Computed values

Ge<sub>5</sub>Si<sub>2</sub>C<sub>5</sub> (#6) | DFT-r2SCAN | mean Si NN distance 1.897 angstrom
Sn<sub>2</sub>Si<sub>3</sub>CGe<sub>4</sub> (#8) | DFT-PBEsol | mean Si NN distance 2.136 angstrom | mean Sn NN distance 2.409 angstrom